Simulation summary

With HSE06+D3(BJ), we obtain for 1T-platinum diselenide (P-3m1) (uniaxially strained by +1.5% along [11-20]) (remark: doubtful: it relaxed to a cell whose proportions differ from the given one's by over 8%) a lowest zone-center optical phonon frequency (negative if imaginary) of 184.5 cm^-1. With DFT (r2SCAN), we obtain for Rb4TeSe (P4/mmm) a density ρ of 3.184 g cm⁻³, an average nearest-neighbor distance of 3.556 Å, a lattice parameter along the a axis of 5.859 Å, a c lattice constant of 8.332 Å and a Te-site bond length averaged over the 8 nearest neighbours of 3.655 Å. Calculations on Ti3WPd2 intermetallic (Cmmm) (at 3 GPa) with hybrid DFT (HSE06) yield a N(E) within ~0.2 eV of EF of 0.709 states/eV per atom. Calculations on MgCu2SiS4 (Pmn21) (ε_biax = -3.6% in the (010) plane) with DFT (PBEsol) yield a static εr of 9.0. Calculations on magnesium boron nitride (Mg3BN3) (P4/mmm) (uniaxially strained by -1.2% along [110]) with MS1 yield a strain energy per atom of 0.780 meV atom⁻¹ and a stress along the uniaxial loading direction (positive for tension) of -1.780 GPa. Calculations on Ti4NbCo5 (P4/mmm) with DFT (PBEsol) yield a formation energy from the elements of -0.36 eV/atom. With DFT (r2SCAN), we obtain for KScTe2 (potassium scandium telluride) (R-3m) a theoretical energy gap of 1.15 eV. Calculations on dipotassium ditelluride (KTe) (Pbam) (ε_biax = -1.6% in the (001) plane) with hybrid DFT (HSE06) yield a theoretical direct band gap of 1.681 eV. Calculations on BiSbSSe2 (P3m1) with r²SCAN+D3(BJ) (remark: without LO-TO splitting) yield a maximum zone-center phonon frequency (no LO-TO splitting) of 231 cm^-1. Calculations on InTaF6 (R-3) with DFT (r2SCAN) (remark: without LO-TO splitting) yield a maximum zone-center phonon frequency (no LO-TO splitting) of 686 cm^-1. With DFT (PBEsol), we obtain for LiScPtSi (F-43m) a static εr of 23.6. With DFT (LDA), we obtain for YScO4 (yttrium scandium oxide) (Cm) (at 6 GPa) a theoretical energy gap of 3.58 eV.